DFT results

Q: What does r2SCAN give for the Cl_{Te} defect (site 4 of 4) in Hg3Zn5S4Te4 [Pm] (1 of 8 replaced)?
A: The substitution energy is 0.1 eV.

Q: What does r2SCAN give for the Rb_{Ba} defect (next to 6 Ba, 3 Pt and 4 Si) in Ba2PtSi [Amm2] (1 of 16 replaced)?
A: The density of states within about 0.4 eV of the Fermi level is 0.541 states/eV per atom.

Task: estimate the rMS-RPBEl result for the VNi2Al3 (110) surface [P4/mmm] (7.8 Å thick).
Answer: work function 4.5 eV

Q: What does HISS+SOC give for the (11-20) surface of KLuO2 [P63/mmc] (5.0 Å film)?
A: The calculated smallest direct gap is 3.210 eV.

Q: What does BEEF-vdW give for the neutral Sn_{i} defect in Hf5Sn3 [P63/mcm] (32-atom host supercell)?
A: The density of states within about 0.4 eV of the Fermi level is 0.554 states/eV per atom.

Q: What does HSE06 give for CoPt4Cu7 [P2/m]?
A: The density of states within about 0.4 eV of the Fermi level is 0.295 states/eV per atom, the spin polarisation near the Fermi level is -3.57 % and the largest spin moment on one atom is 2.450 μB.

Task: estimate the HSE06 result for the CsSnSb (110) surface [C2/m] (8.4 Å thick).
Answer: calculated smallest direct gap 0.835 eV

Task: estimate the HISS result for WSn3S5Se3 [Cm].
Answer: density of states within about 0.4 eV of the Fermi level 0.307 states/eV per atom

Q: What does r2SCAN give for the BaIr4Ge6 (001) surface [I-42m] (4.5 Å thick)?
A: The mean distance to the nearest neighbour is 2.546 Å, the distance between the film's outermost nuclei is 3.780 Å and the shortest distance between two atoms is 2.482 Å.

Q: What does r²SCAN+rVV10 give for the (101) surface of PtNi5 [P4/mmm] (12.5 Å film)?
A: The density of states within about 0.2 eV of the Fermi level is 0.949 states/eV per atom, the spin polarisation near the Fermi level is -65.11 % and the largest spin moment on one atom is 0.985 μB.

Task: estimate the PBEsol result for the Co_{Pd} defect (site 4 of 4) in Sc3Pd7 [P-1] (1 of 21 replaced).
Answer: substitution energy 1.6 eV

Task: estimate the HSEsol result for LaPo [Fm-3m].
Answer: calculated band gap 0.0 eV

Q: What does SG4 give for the Ti3Ru (100) surface [Immm] (9.2 Å thick) (remark: doubtful: it includes the strain energy of another functional's geometry)?
A: The surface energy is 2.6 J/m2.

Task: estimate the r²SCAN+D3(BJ)-ATM result for the neutral V_{In} defect (site 2 of 2) in Mg5In4Ga [P4/mmm] (vs. pure elements, 40 atoms/cell) (remark: doubtful: it includes the strain energy of another functional's geometry).
Answer: defect formation energy 1.1 eV

Task: estimate the r²SCANh result for a neutral Ba interstitial in Ba2ScRuO6 [Fm-3m] (30-atom cell) (remark: not the ground state).
Answer: calculated gap between filled and empty levels 0.884 eV, net spin moment of the cell 7 μB and largest spin moment on one atom 1.738 μB

Q: What does rev-vdW-DF2 give for the VHf3NbC5 (010) surface [Imm2] (4.5 Å thick) (remark: doubtful: it includes the strain energy of another functional's geometry)?
A: The surface energy is 2.1 J/m2.

Task: estimate the EV93 result for the NaPoSe2 (101) surface [I41/amd] (10.7 Å thick).
Answer: density of states within about 0.2 eV of the Fermi level 0.166 states/eV per atom

Task: estimate the r2SCAN result for the Fe_{Pd} defect in ScPtPdNi [Pmmm] (1 of 8 replaced).
Answer: density of states within about 0.4 eV of the Fermi level 0.534 states/eV per atom, spin polarisation near the Fermi level -51.36 %, net spin moment of the cell 6.92 μB and largest spin moment on one atom 3.292 μB

Task: estimate the r²SCAN+D3(BJ)-ATM result for Y3ScAl4O12 [Pm].
Answer: energy of formation -3.7 eV/atom

Q: What does PBEsol give for the LiCrSe2 (10-10) surface [P-3m1] (9.5 Å thick)?
A: The work function is 5.1 eV.

Task: estimate the r2SCAN result for AuO [P21/c].
Answer: shortest distance between two atoms 2.007 Å

Q: What does r²SCAN+SOC give for the Zn_{V} defect in C15 TaV2 [Fd-3m] (1 of 16 replaced)?
A: The density of states within about 0.4 eV of the Fermi level is 0.896 states/eV per atom.

Task: estimate the r2SCAN result for Sb4SiSe7S [R3m] (remark: doubtful).
Answer: mean electron mass 0.24 m_e

Task: estimate the HSE06 result for Pb5SSe4 [P-1].
Answer: volume 29 Å³/atom

Q: What does TM give for a (110) slab of Ag3Al7 (parent-cubic {551} orientation, with a thickness of about 12 Å)?
A: The density of states within about 0.2 eV of the Fermi level is 0.384 states/eV per atom.

Q: What does AM05 give for Sc3As2S [Immm] (remark: doubtful: it includes the strain energy of another functional's geometry)?
A: The energy of formation is -1.6 eV/atom.

Q: What does PET-OMat-S (machine-learned potential) give for the Mg_{Pt} defect in A15 Nb3Pt (1 of 8 replaced)?
A: The substitution energy is 2.9 eV.

Task: estimate the PBEsol result for Sr6Se2Te3S [Cm] (remark: doubtful: it relaxed to a cell whose proportions differ from the given one's by over 8%).
Answer: energy of formation -1.9 eV/atom

Task: estimate the r2SCAN result for the neutral Se_{Te} defect in In2TeSe [R-3m] (28-atom host supercell).
Answer: density of states within about 0.4 eV of the Fermi level 0.462 states/eV per atom

Q: What does r²SCAN+rVV10 give for LaRhNiSnAs [P4/nmm]?
A: The density of states within about 0.2 eV of the Fermi level is 0.566 states/eV per atom.

Task: estimate the PBEsol result for Pb2Sn2S2TeSe [C2/m].
Answer: energy of formation -0.4 eV/atom

Q: What does BEEF-vdW give for the Mn_{V} defect (site 1 of 3) in V6MoRu [P4/mmm] (1 of 24 replaced) (remark: doubtful: it includes the strain energy of another functional's geometry)?
A: The substitution energy is -0.4 eV.